Calculated properties

Calculations on Pb3Be2S5 (C2/m) with mBJ yield a hole mass (harmonic mean over directions) of 0.534 m_e.
With PBEsol+D3(BJ), we obtain for the cesium aluminum telluride CsAlTe₂ (No. 15) a hole mass (harmonic mean over directions) of 0.964 m_e.
Calculations on ScSeF (No. 186) with TASK yield a hole mass (harmonic mean over directions) of 1.790 m_e.
With r²SCAN+rVV10, we obtain for C2Cl4N3P (Cmcm) (at 2 GPa) a hole mass (harmonic mean over directions) of 1.498 m_e.
With GGA-PBEsol, we obtain for Li2AgAsI6 (R-3) a hole mass (harmonic mean over directions) of 0.508 m_e, a shear modulus (Hill average) of 10.56 GPa, a Young's modulus (Hill average) of 27.28 GPa, an elastic constant C11 of 38.63 GPa and an elastic constant C12 of 13.77 GPa.
With rVV10, we obtain for C₅H₁₂N₂S (No. 14) a hole mass (harmonic mean over directions) of 3.098 m_e.
Calculations on SnGeO3 (P-31m) with LDA yield a hole mass (harmonic mean over directions) of 2.538 m_e.
With GGA-PBEsol, we obtain for the magnesium yttrium oxide Mg₂Y₂O₅ (No. 194) (lattice fixed to that of Mg₂Sc₂O₅) (remark: doubtful) a hole mass (harmonic mean over directions) of 1.372 m_e.
Calculations on C₂₀H₁₉NO₄ (No. 2) (-1.2% isotropic strain within the (010) plane) with TASK (remark: doubtful) yield a hole mass (harmonic mean over directions) of 4.629 m_e.
With r²SCAN+rVV10, we obtain for TeAsBr (No. 156) a hole mass (harmonic mean over directions) of 0.683 m_e and an energy relative to the C2/m structure of -21.39 meV/atom.
Calculations on W₂N₃Cl₃ (No. 6) with rev-vdW-DF2 (remark: doubtful) yield a hole mass (harmonic mean over directions) of 0.803 m_e.
With r²SCAN, we obtain for ThSnSe3 (P21/m) a hole mass (harmonic mean over directions) of 0.641 m_e, a shear modulus (Hill average) of 25.70 GPa, a Young's modulus (Hill average) of 62.83 GPa, a Poisson's ratio (Hill average) of 0.223 and a longitudinal speed of sound in a polycrystal of 3.252 km/s.